Computed values

[WC] SnMnSr₂O₆ (space group I4/m, #87), biaxially strained by -1.2% in the (001) plane: maximum spin magnetic moment on a single atom = 2.625 μB
[r²SCAN] cobalt metaborate (space group C2/c, #15) (remark: not the ground state): maximum spin magnetic moment on a single atom = 2.653 μB
[HSE] CuAcSO₆ (space group P312, #149): maximum spin magnetic moment on a single atom = 1.045 μB
[HSE] ZnIrBa₂O₆ (space group Fm-3m, #225) (remark: not the ground state): maximum spin magnetic moment on a single atom = 1.401 μB
[r²SCAN] La2Mn2O3S2 (space group I4/mmm): maximum spin magnetic moment on a single atom = 4.098 μB
[r2SCAN+rVV10] MnRb₂I₄ (space group I4/mmm, #139): maximum spin magnetic moment on a single atom = 4.588 μB
[PBEsol+U] GdOF (space group P4/nmm): maximum spin magnetic moment on a single atom = 6.851 μB
[PBEsol+SOC] gadolinium orthogallate (space group R-3c, #167): maximum spin magnetic moment on a single atom = 6.746 μB, maximum absolute site-resolved orbital moment m_orb = 0.016 μB